Simulation summary

Ga₄LaCa₂ in #71 was studied in r2SCAN, where its resistivity at 300 K of a square wire 8 nm wide in r2SCAN, with any correction for spin-orbit coupling equals 52.1 μΩ cm, its Drude lifetime of the electrons at 300 K in r2SCAN, with any correction for spin-orbit coupling equals 10.5 fs, its phonon-limited resistivity at 77 K by Ziman's formula in r2SCAN, with any correction for spin-orbit coupling equals 10.81 μΩ cm, its plasma energy in r2SCAN equals 2.84 eV, its rise of the phonon-limited resistivity with temperature at 300 K in r2SCAN, with any correction for spin-orbit coupling equals 0.351 % per K and its ratio of the highest to the lowest resistivity by direction in r2SCAN, with any correction for spin-orbit coupling equals 5.09.